## TiCu3 (space group Pmmn), (001) surface, ending in 2 Cu over Cu
r2SCAN results
outward shift δz of outer Cu atoms with respect to mid-slab: -0.06 Å

## barium tetragermanate-type BaSi$_{4}$O$_{9}$ (space group P321), substitutional chromium on the silicon site, Wyckoff site 6g, x = 0.15, y = 0.66, z = 0.41
r2SCAN with HSE06 band edges results
number of unpaired electrons in the +2 charge state: 0.00
number of unpaired electrons in the +1 charge state: 1
number of unpaired electrons in the 0 charge state: 2
number of unpaired electrons in the -1 charge state: 3
number of unpaired electrons in the -2 charge state: 4

## Ti$_{2}$AlO (space group P6$_{3}$/mmc), dilute Sn dopant
r2SCAN results
remark: it replaces Al
enthalpy of solution at saturation: 0.15 eV
volume change: 4.8 Å³ per solute atom

## MgP$_{2}$ (space group P4$_{3}$2$_{1}$2), vacant phosphorus site, Wyckoff 8b, (x, y, z) = (0.02, 0.02, 0.63)
r2SCAN with HSE06 band edges results
300 K emission peak width (FWHM) for capture of a VBM hole by the 0 charge state: 0.44 eV

## NiInGaF6 (space group P312), (11-20) surface, ending in F over F
r2SCAN+U results
magnetic moment within the atomic spheres of the uppermost Ni atoms: 1.68 μ_B

## C$_{6}$H$_{4}$N$_{4}$O$_{3}$Zn (space group P2$_{1}$/c), vacant nitrogen site, Wyck. 4e, frac. coords [0.36, 0.02, 0.89]
r2SCAN+rVV10 with HSE06 band edges results
remark: further charges may be stable
(+/0) charge transition level above the VBM: 3.18 eV
(+/0) charge transition level below the CBM: 1.05 eV
(0/-) charge transition level above the VBM: 4.18 eV
(0/-) charge transition level below the CBM: 0.05 eV

## chalcopyrite In$_{0.5}$Al$_{0.5}$As (space group I-42d), interstitial arsenic, growth conditions giving the lowest defect formation energy
r2SCAN+rVV10 with HSE06 band edges results
remark: further charges may be stable
formation energy with the Fermi level at midgap: 3.16 eV

## ordered Cd$_{0.5}$Zn$_{0.5}$S (space group Pna2$_{1}$), substitutional aluminum on the zinc site, growth conditions giving the lowest defect formation energy
r2SCAN with HSE06 band edges results
formation energy with the Fermi level at midgap: -0.61 eV